Computed values

We ran r2SCAN meta-GGA on an O atom (bonded to 2 In, 1 Ga and 1 Zn; 2.85 Å from the defect) at an O vacancy (charge +2; the missing O was bonded to 2 In and 1 Ga; nearest metals Ga at 1.9 Å, In at 2.4 Å, In at 2.6 Å, Ga at 3.5 Å and Ga at 3.5 Å) in InGaZnO4 quenched into the amorphous state at 270 K ps⁻¹ (remark: not checked against measurements; a learned potential made the glass; without the cell's charged background, about 0.2 eV higher per unit of positive charge; with the core hole its sign may differ) and found that its O 1s XPS binding energy shift (initial-state approximation) referenced to the mean of all O sites in the defect-free film is 0.64 eV and its initial-state contribution to the O 1s binding energy shift, referenced to the same atom with no defect present is 0.21 eV.

We ran r²SCAN on HSE06 geometries on Zr on Si's site next to interstitial H in α-quartz SiO2 (P3221) (charge 0, spin 1/2, about C1 symmetry, nucleus: O with 2 Si at 1.61 to 1.62 Å, 3.36 Å from the atom with the most spin) (remark: this charge is never the stable one; in a test radical the isotropic part was over 25% off the all-electron value) and found that its a_iso(¹⁷O) is -19.3 MHz and its anisotropic part b of the ¹⁷O hyperfine interaction (A∥ = a_iso + 2b) is -1.48 MHz.